Computed values

unsupported slab model of β-Ga2O3(100) built from 6 cation layers of the C2/m crystal, indexed on a 12.2 × 3.0 × 5.8 Å cell, 2×1 cell, bare, doped with 2 N for O and 1 O vacancy per 35 Å² cell, dopants in the second cation layer | LDA on r2SCAN+rVV10 geometries (remark: the same calculation in r2SCAN+rVV10 missed its lab check) | segregation energy relative to the middle of the film (negative if favorable) 0.279 eV per N
a free-standing (010) film of 6 cation layers cut from polar orthorhombic (Pca21) HfO2, polar axis c, 2×1 cell, bare, doped with 2 N for O and 1 O vacancy per 53 Å² cell, dopants in the second cation layer at the face with the higher vacuum level before doping | r2SCAN on r2SCAN+rVV10 geometries (remark: the same calculation in r2SCAN+rVV10 missed its lab check; the doped film is only metastable with the dopants in the middle; includes a rearrangement of a face with the dopants in the middle) | segregation energy relative to the middle of the film (negative if favorable) -0.127 eV per N
free-standing SnO2(110) thin film (rutile, P42/mnm, 6 cation layers), 2×1 cell, bare, doped with 2 N for O and 1 O vacancy per 43 Å² cell, dopants in the outermost cation layer | one-shot HSE06 on r2SCAN+rVV10 orbitals and geometries (remark: the same calculation in r2SCAN+rVV10 missed its lab check) | segregation energy relative to the middle of the film (negative if favorable) -1.169 eV per N
a free-standing (-111) film of 6 cation layers cut from monoclinic (P21/c) ZrO2, bare, doped with 2 N for O and 1 O vacancy per 44 Å² cell, dopants in the second cation layer | LDA on r2SCAN+rVV10 geometries (remark: the same calculation in r2SCAN+rVV10 missed its lab check; includes a move of the O vacancy to the surface) | segregation energy relative to the middle of the film (negative if favorable) -0.568 eV per N
unsupported (101) nanosheet comprising 6 cationic layers of t-Hf0.5Zr0.5O2 (P42/nmc), indexed on a 3.6 × 3.6 × 5.2 Å cell, Hf and Zr in alternate planes, bare, doped with 1 N for O and 1 F for O per 45 Å² cell, dopants in the second cation layer | r2SCAN+rVV10 (remark: this method missed its lab check; the doped film is only metastable; the doped film is only metastable with the dopants in the middle) | segregation energy relative to the middle of the film (negative if favorable) -0.400 eV per N